crystal, symmetry, system, method, remark, result
LaF3(0001), -, "ligand transfer F* + B(OCH3)3 → OCH3* + BF(OCH3)2, which hands OCH3 to a top La atom (originally bonded to 9 F), 1.33 nm² cell", transition-state theory on r2SCAN+rVV10, this method missed its lab check on barriers; a higher saddle may lie on the way; a lower path may exist; the products lie above the transition state; the saddle covers only a later part of the step, "log10 of the rate of crossing the barrier in s⁻¹ (from the gas at 1 Torr, per free site, 150 °C) -1.5; log10 of the rate of crossing the barrier in s⁻¹ (from the gas at 1 Torr, per free site, 250 °C) -1.4; log10 of the rate of crossing the barrier in s⁻¹ (from the gas at 1 Torr, per free site, 350 °C) -1.3; log10 of the rate constant of crossing the barrier in s⁻¹ (from the adsorbed state, 150 °C) -1.4; log10 of the rate constant of crossing the barrier in s⁻¹ (from the adsorbed state, 250 °C) 1.4; log10 of the rate constant of crossing the barrier in s⁻¹ (from the adsorbed state, 350 °C) 3.3"
amorphous In-Ga oxide (In:Ga = 1:1), -, "O atom (bonded to 2 In and 1 Ga; 3.99 Å from the defect) at interstitial H (charge +1; as a hydroxyl; nearest metals In at 2.4 Å, Ga at 2.4 Å, Ga at 2.5 Å, In at 2.6 Å and In at 3.8 Å)", HSE06 on r2SCAN geometries, such values missed their lab check; a learned potential made the glass, quadrupole coupling C_Q of ¹⁷O 6.55 MHz
O vacancy with 2 N in place of 2 O beside it near the interface of amorphous SiO2 on β-Ga2O3(-201), -, 1.0 Å into the β-Ga2O3 from interface 1, HSE, one site in one model; involves a charge at which two N have bonded as N2 or its anion, net spin moment (charge state +4) 0.00 μB
hydroxylated m-HfO2(001) with 7.6 bridging OH/nm², -, "band of the antisymmetric Hf-O stretch of O bonded to three Hf (mixed with the bend of OH bonded to two Hf; the highest in wavenumber of 3 such; one mode per cell) at the reacting site after the step O-H* + O-HfCl3* → (O)2HfCl2* + HCl (earlier: HfCl4 binds at O-H and loses Cl as HCl; one surface proton had also moved), 1.1 nm² cell", r2SCAN+rVV10, not checked against measurements; the product may have lower forms, "infrared intensity (per cell, field normal to the surface) 54 km/mol"
anatase TiO2 with 1 C for Ti in 16 formula units, -, stress-free, LDA, the same calculation in r2SCAN+rVV10 missed its lab check; these methods wrongly put other TiO2 phases below rutile, energy relative to the rutile phase -4.3 meV per formula unit
ordered Hf0.5Zr0.5O2, Pc, "La–C complex (LaZr–CO), polar orthorhombic phase, Hf and Zr in alternate (001) planes, charge +1, at a 4-fold site of O, C1 symmetry, local vibrational mode: the only one", PBEsol at r2SCAN's lattice, "its lab check passed, but had no case like this; the structure may be metastable in r2SCAN", harmonic wavenumber 871 cm-1
clean Si(111) (2×2) surface with adatoms and rest atoms, -, "etch step CCl4(g) → CCl3 (on 1 Si) + Cl (on 1 Si) (CCl4 breaking its C-Cl bond), 1.54 nm² cell", HSE06-D3(BJ)//r2SCAN+rVV10, not checked against measurements, activation barrier (from the adsorbed state) 0.43 eV; transition-state energy (relative to the separated reactants) -0.28 eV; reverse barrier 3.61 eV; overall barrier (largest rise from any state to a later one) 0.43 eV
pristine InP(110), -, "reaction Zn(C2H5)2(g) → ZnC2H5* + C2H5* (dissociative adsorption; ZnC2H5 goes to the P atom and C2H5 to the In atom) at two bonded surface atoms (bare In and bare P), 1.47 nm² cell", transition-state theory on HSE06-D3(BJ)//r2SCAN+rVV10, r2SCAN+rVV10 missed its lab check on barriers; a lower path may exist, "log10 of the rate constant of crossing the barrier in s⁻¹ (from the adsorbed state, 400 °C) 10.5; log10 of the rate constant of crossing the barrier in s⁻¹ (from the adsorbed state, 550 °C) 10.9; log10 of the rate constant of crossing the barrier in s⁻¹ (from the adsorbed state, 700 °C) 11.2"
reaction Zr(N(CH3)2)* → Zr(CH3NCH2)* + H* on Al-terminated D023-ZrAl3(110), -, -, RPBE//rev-vdW-DF2, this method puts whole depositions too far uphill, reaction energy (each species adsorbed separately) 0.63 eV
HfF4(-111), -, "reaction HfCl* + F* + SiCl4(g) → HfCl2* + SiFCl3(g) at a top Hf atom (originally bonded to 6 F), 1.78 nm² cell", ωB97M-V//r2SCAN+rVV10, not checked against measurements, reaction energy of the ligand's uptake -0.32 eV
amorphous In-Zn-O with In:Zn = 1:1, -, "In atom (bonded to 6 O; 3.56 Å from the defect) at interstitial H (charge -1; as a hydroxyl; nearest metals Zn at 2.4 Å, Zn at 2.5 Å, Zn at 2.6 Å, Zn at 2.8 Å and In at 3.3 Å)", r²SCAN, "such values missed their lab check, which had only other elements; a learned potential made the glass; it may ionize in a larger cell; metals trap two of the electrons, and in HSE06 such forms are almost never as stable as charge +1; the sign means little, as η is near 1", quadrupole coupling C_Q of ¹¹⁵In -205 MHz; field-gradient asymmetry η 0.99
ligand redistribution BBr2CH3(g) + Al(CH3)3(g) → BBr(CH3)2(g) + Al(CH3)2Br(g), -, -, ωB97X-D3(BJ), -, reaction entropy at 298 K and 1 bar 7.4 J/(mol K); zero-point contribution to the reaction enthalpy 5.6 kJ/mol